{"compound": "In2Al4P5As", "space_group": "P3m1", "method": "SevenNet-0 (machine-learned potential)", "modulus of rigidity (Hill average) [GPa]": 30.46, "Young's modulus (Voigt–Reuss–Hill average) [GPa]": 80.00, "elastic stiffness constant C11 [GPa]": 117.9, "elastic stiffness constant C12 [GPa]": 50.88, "elastic stiffness constant C13 [GPa]": 45.48, "elastic stiffness constant C33 [GPa]": 122.0}
{"compound": "Sc2CF2", "space_group": "R-3m, #166", "method": "PET-MAD-S 1.6+D3(BJ) (machine-learned potential)", "modulus of rigidity (Hill average) [GPa]": 38.30, "Young's modulus (Voigt–Reuss–Hill average) [GPa]": 96.59, "elastic stiffness constant C11 [GPa]": 248.3, "elastic stiffness constant C12 [GPa]": 49.97, "elastic stiffness constant C13 [GPa]": 18.54, "elastic stiffness constant C33 [GPa]": 65.23}
{"compound": "CuIn2SbSe2", "space_group": "I-4m2, #119", "method": "SOGGA", "modulus of rigidity (Hill average) [GPa]": 18.96, "Young's modulus (Voigt–Reuss–Hill average) [GPa]": 51.09, "elastic stiffness constant C11 [GPa]": 90.87, "elastic stiffness constant C12 [GPa]": 33.45, "elastic stiffness constant C13 [GPa]": 47.83, "elastic stiffness constant C33 [GPa]": 64.35}
{"compound": "MgTiTeO6", "space_group": "P312", "method": "PBEsol", "modulus of rigidity (Hill average) [GPa]": 61.09, "Young's modulus (Voigt–Reuss–Hill average) [GPa]": 157.1, "elastic stiffness constant C11 [GPa]": 269.5, "elastic stiffness constant C12 [GPa]": 126.7, "elastic stiffness constant C13 [GPa]": 58.71}
{"compound": "TiTaHfRu3 intermetallic", "space_group": "P3m1, #156", "method": "PET-MAD-S 1.6 (machine-learned potential)", "modulus of rigidity (Hill average) [GPa]": 84.52, "Young's modulus (Voigt–Reuss–Hill average) [GPa]": 216.3, "elastic stiffness constant C11 [GPa]": 271.6, "elastic stiffness constant C12 [GPa]": 105.7, "elastic stiffness constant C13 [GPa]": 112.0, "elastic stiffness constant C33 [GPa]": 268.9}
{"compound": "K2SBr6", "space_group": "Fm-3m, #225", "method": "PBEsol", "modulus of rigidity (Hill average) [GPa]": 7.72, "Young's modulus (Voigt–Reuss–Hill average) [GPa]": 19.94, "elastic stiffness constant C11 [GPa]": 22.81, "elastic stiffness constant C12 [GPa]": 12.44, "elastic stiffness constant C44 [GPa]": 10.09}
{"compound": "calcium palladium oxide Ca2PdO4", "space_group": "Cmmm, #65", "method": "SevenNet-l3i5 (machine-learned potential)", "modulus of rigidity (Hill average) [GPa]": 48.52, "Young's modulus (Voigt–Reuss–Hill average) [GPa]": 124.3, "Poisson's ratio ν_H in the Hill approximation": 0.281, "polycrystalline P-wave velocity [km s⁻¹]": 6.301, "polycrystalline shear wave velocity [km s⁻¹]": 3.480, "θ_D^el [K]": 469.9}
{"compound": "aluminum gallium boride AlGa2B6", "space_group": "R-3m, #166", "method": "PET-MAD-S 1.6 (machine-learned potential)", "modulus of rigidity (Hill average) [GPa]": 99.17, "Young's modulus (Voigt–Reuss–Hill average) [GPa]": 247.0, "maximum zone-centre vibrational frequency of the computational cell [1/cm]": 895.9, "alloy formation enthalpy from the P6/mmm parent compounds AlB2 and GaB2 [meV/atom]": 31.30, "Poisson's ratio ν_H in the Hill approximation": 0.245}
{"compound": "Ga4AlP3As2", "space_group": "R3m, #160", "method": "PET-MAD-S 1.6 (machine-learned potential)", "modulus of rigidity (Hill average) [GPa]": 44.97, "Young's modulus (Voigt–Reuss–Hill average) [GPa]": 111.7, "elastic stiffness constant C11 [GPa]": 140.3, "elastic stiffness constant C12 [GPa]": 42.24, "elastic stiffness constant C13 [GPa]": 33.42, "elastic stiffness constant C33 [GPa]": 150.6}
{"compound": "Cs2WO2S2", "space_group": "C2/c", "method": "PBEsol", "modulus of rigidity (Hill average) [GPa]": 5.62, "Young's modulus (Voigt–Reuss–Hill average) [GPa]": 14.80, "maximum zone-centre vibrational frequency of the computational cell [1/cm]": 886.6, "Poisson's ratio ν_H in the Hill approximation": 0.316, "polycrystalline P-wave velocity [km s⁻¹]": 2.142, "polycrystalline shear wave velocity [km s⁻¹]": 1.110}
{"compound": "MoAu5", "space_group": "Cmmm", "method": "SevenNet-0 (machine-learned potential)", "remark": "not the ground state", "modulus of rigidity (Hill average) [GPa]": 16.57, "Young's modulus (Voigt–Reuss–Hill average) [GPa]": 47.82, "Poisson's ratio ν_H in the Hill approximation": 0.443, "polycrystalline P-wave velocity [km s⁻¹]": 3.057, "polycrystalline shear wave velocity [km s⁻¹]": 0.981, "θ_D^el [K]": 128.4}
{"compound": "NaGaSeTe", "space_group": "I212121, #24", "method": "SevenNet-0 (machine-learned potential)", "modulus of rigidity (Hill average) [GPa]": 4.90, "Young's modulus (Voigt–Reuss–Hill average) [GPa]": 13.52, "Poisson's ratio ν_H in the Hill approximation": 0.380, "polycrystalline P-wave velocity [km s⁻¹]": 2.503, "polycrystalline shear wave velocity [km s⁻¹]": 1.101, "θ_D^el [K]": 118.1}